The band of the twist of NH2 bonded to Hf and Si (mixed with the N-N stretch of NH2 bonded to Hf and N; wag of NH2 bonded to Hf and N; the higher in wavenumber of 2 such; 2 modes per cell) at the reacting site after the step N-HfCl3* + N2H4 → N-HfCl2(NHNH2)* + HCl (earlier: HfCl4 binds at N-H and loses Cl as HCl) on NH2/NH-terminated β-Si3N4(0001) (6.0 NH2 nm⁻², 6.0 NH nm⁻²) (simulation cell of 1.5 nm²) was studied in r2SCAN+rVV10 (remark: such values missed their lab check in r2SCAN+rVV10; the product may have lower forms), where its harmonic vibrational frequency (intensity-weighted average) equals 1032 1/cm and its harmonic wavenumber ν̃ of the deuterated analogue (D instead of H) equals 881 1/cm.
A nearest-neighbor Fe_Ga–B_Ga pair in Ga1 N1 (charge 0, spin 5/2, about C1 symmetry, nucleus: Ga with 4 N at 1.95 to 1.96 Å, 3.22 Å from the atom with the most spin) was studied in PBEsol on HSE06 geometries, where its nuclear quadrupole coupling constant (NQCC) of gallium-69 equals -2.28 MHz and its Voronoi atomic spin population ρ equals 0.014 electrons.
Within optB88-vdW//rev-vdW-DF2, the Zr(C2H5)F3* + H* → ZrF3* + C2H6* step on Al-terminated ZrAl3(110) with the D0₂₃ structure (remark: the same calculation in rev-vdW-DF2 missed its lab check; the saddle is only one stage's, and another may be higher; DFT didn't follow the whole path) is found to have a ΔE‡ from the separately adsorbed reactants of 0.80 eV.
Diffusion of the As_N-Va_N complex in theta-TaN (path: the lowest for long-range travel within one plane) was studied in RPBE (remark: a rival form or path lies close; a doubtful electronic state; not checked against measurements), where its lowest eigenvalue of the saddle-point elastic dipole tensor relative to the orientation-averaged ground state (positive for lattice expansion) equals 0.4 eV, its intermediate principal value of the saddle-point elastic dipole tensor relative to the orientation-averaged ground state (positive = expansive) equals 2.2 eV and its max. principal value of the migration dipole tensor, transition state minus orientational average of the ground state (> 0 for expansion) equals 10.4 eV.